Computed values

Task: estimate the rev-vdW-DF2 result for cyclo[CCCCCH(O)CH]* → CCHCH(O)CCC* on Mo(110) (remark: this method missed its lab check).
Answer: activation barrier from the adsorbed reactant 0.44 eV

Task: estimate the rev-vdW-DF2 result for CH₃NH₂* → CH₂NH₂* + H* on Rh(111) (remark: this method missed its lab check).
Answer: activation barrier from the adsorbed reactant 0.75 eV and energy of the transition state relative to the gas-phase reactant -0.59 eV

Task: estimate the rev-vdW-DF2 result for RuO₃* → RuO₂* + O* on Ru(10-11) (remark: this method missed its lab check).
Answer: activation barrier from the adsorbed reactant 0.12 eV and energy of the transition state relative to the gas-phase reactant -5.56 eV